Calculated properties

La6RhP2S3 (space group C2/m) was studied in r2SCAN+rVV10, where its Re(ε) at 633 nm equals 5.9 and its imaginary part of the dielectric function at 633 nm equals 4.7.